Simulation summary

When Cmcm TlI(111) on P4mm BaTiO3(110) is calculated with r²SCAN+rVV10 with HSE06 band edges (remark: this method missed its lab check), the conduction offset (film less substrate) is 0.31 eV. When a cubic ScPd₃(110)/cubic InSb(110) Schottky contact is calculated with r²SCAN+rVV10 with HSE06 band edges (remark: this method failed a lab check: a barrier's change between two metals on one substrate), the hole barrier is 0.13 eV. We ran r²SCAN+rVV10 with HSE06 band edges on Cl on O's site in C17H15N3O4S in P-1 (site 2i at 0.48 0.56 0.74) and found that its transition level below conduction band (0/-1) is 0.42 eV. When Sc₂MnSi in Amm2, #38 is calculated with r²SCAN with spin–orbit coupling, the orbital moments (spins along b, Mn) is 0.012 μB and the orbital moments (spins along a, Mn) is 0.013 μB. When holes in WMoSeS3 in P3m1 is calculated with HSE06 with spin–orbit coupling, the highest power factor over relaxation time (300 K) is 4.3 ×10¹⁰ W/(m K² s), the highest power factor over relaxation time (600 K) is 11 ×10¹⁰ W/(m K² s) and the highest power factor over relaxation time (900 K) is 23 ×10¹⁰ W/(m K² s). When holes in monoclinic BaMo₂TeO₉ is calculated with r²SCAN with spin–orbit coupling (remark: The holes are so heavy that they may hop rather than move in bands, which the calculation assumes), the highest power factor over relaxation time (600 K) is 9.0 ×10¹⁰ W/(m K² s) and the highest power factor over relaxation time (900 K) is 9.5 ×10¹⁰ W/(m K² s). We ran r²SCAN with HSE06 band edges on a Nb self-interstitial in stibiocolumbite (NbSbO₄) (in the growth that favours it most) (remark: further charges may be stable) and found that its formation energy with Fermi level at valence band top (charge -1) is 8.53 eV. When Ba₆PtAg₃ in P2₁/c, #14 is calculated with DFT-r2SCAN, the field gradient Vzz (Pt) is -4.55 ×10²¹ V/m² and the field gradient's asymmetry (Pt) is 0.76. We ran DFT-r2SCAN on La₄SnSb in C2/c, #15 and found that its nearest neighbours (La–La) is 3.13 Å, its nearest neighbours (Sn–Sn) is 3.27 Å, its nearest neighbours (La–Sn) is 3.32 Å and its nearest neighbours (La–Sb) is 3.35 Å. We ran DFT-r2SCAN on CaRuIrSi₂ in I4̄m2, #119 and found that its field gradient Vzz (Ru) is 4.58 ×10²¹ V/m². When HgIn₂SnI₄ in C2/m, #12 is calculated with r²SCAN+rVV10, the field gradient Vzz (Hg) is 6.54 ×10²¹ V/m², the field gradient's asymmetry (Hg) is 0.81, the quadrupole coupling size (Hg) is 61.2 MHz and the highest NQR line (Hg) is 33.8 MHz. When Sc₂MgAu₂Zn₂Al in P4̄m2, #115 is calculated with DFT-r2SCAN, the field gradient Vzz (Au) is 2.17 ×10²¹ V/m² and the field gradient's asymmetry (Au) is 0.38. When Sb on Ge's site in rutile GeO2 in P42/mnm (in the growth that favours it most) is calculated with r²SCAN with HSE06 band edges (remark: further charges may be stable), the formation energy with Fermi level in mid gap is -0.08 eV. We ran r²SCAN+rVV10 on CeSiI in P-3m1 and found that its field gradient Vzz (Si) is -3.81 ×10²¹ V/m², its field gradient's asymmetry (Si) is 0.05, its field gradient Vzz (I) is 4.31 ×10²¹ V/m², its field gradient's asymmetry (I) is 0.12, its quadrupole coupling size (I) is 71.8 MHz and its highest NQR line (I) is 21.5 MHz. We ran DFT-r2SCAN on Ni in an interstitial position in a-O₆₆.₆₇Zr₃₃.₃₃ (mean over sites) (remark: the same calculation in HSE06 failed its lab check; a learned potential made the glass) and found that its transition level above valence band (+4/+3) is 0.06 eV and its transition level above valence band (+4/+2) is 0.26 eV. We ran r²SCAN+U shifted to the HSE06 gap on SrFe(CO₃)₂ in P1̄, #2 and found that its refractive index at long wavelengths is 1.70, its electronic permittivity is 2.90, its refractive index at 589 nm is 1.72, its birefringence at long wavelengths is 0.194, its birefringence at 589 nm is 0.208 and its Abbe number is 48. We ran r²SCAN+rVV10 on Pu₂N₂F₇ in Cmmm, #65 and found that its field gradient Vzz (N) is -11.8 ×10²¹ V/m², its field gradient's asymmetry (N) is 0.02, its quadrupole coupling size (N) is 5.84 MHz and its highest NQR line (N) is 4.40 MHz. When a Ba antisite on the Au site in BaSr₄Au₂O₈ in I4/mmm, #139 is calculated with r²SCAN with HSE06 band edges (remark: further charges may be stable), the zero phonon line (electron capture at charge 0) is 1.63 eV, the relaxation energy (electron capture at charge 0) is 0.71 eV, the mean phonon energy (electron capture at charge 0) is 46 meV, the lower bound on the Huang Rhys factor (electron capture at charge 0) is 15.6, the classical barrier to nonradiative capture (electron capture at charge 0) is 0.29 eV and the emission peak if radiative (electron capture at charge 0) is 0.91 eV. We ran DFT-r2SCAN on Y2ZrNi2 in Immm and found that its states at Fermi level is 0.94 per eV per atom and its unenhanced Sommerfeld coefficient is 11.00 mJ/(mol K²). When CrRh₄Pt₄ in I4/mmm, #139 is calculated with DFT-r2SCAN, the field gradient Vzz (Rh) is 0.86 ×10²¹ V/m². We ran DFT-r2SCAN on ScZrFe2 in Fm-3m (remark: With all its spins parallel, the crystal lies 5.4 meV per spin above this order in r2SCAN, which is far more than in the model. So its spins don't follow the model, and none of these values can be relied on) and found that its mean spins with what they induce (Fe) is 1.13 μB. We ran r²SCAN+rVV10 on the 1L PtTe₂/Ag(111) interface and found that its change of vacuum level on adding the sheet is -0.026 eV. We ran DFT-r2SCAN on La₂PdAu in Pmc2₁, #26 and found that its quadrupole coupling size (Au) is 207 MHz and its highest NQR line (Au) is 112 MHz. We ran r²SCAN with HSE06 band edges on C on N's site in Ba4B2ON4 in Cmce and found that its relaxation energy (electron capture at charge 0) is 0.59 eV.